DFT results

Task: estimate the DFT-r2SCAN result for Ni2YSi2 in I4/mmm (+2.25% (001) biaxial strain).
Answer: calculated energy band gap 0.00 eV

Task: estimate the DFT-PBE result for Ti2Ba2O5S in Pmm2.
Answer: a-axis length 4.519 Å, lattice parameter b 7.859 Å, lattice parameter c 4.407 Å, crystallographic density Dx 5.118 g/cm^3 and mean distance to the closest neighbouring atom 2.111 Å